Computed values

crystal; space group; theory; d(Ge–Ge) for the 4 nearest Ge neighbours [Å]; k_stretch(Ge–Ge) for the 4 closest Ge atoms [eV/Å²]
diamond-cubic Ge; Fd-3m; HSE06; 2.46; 7.2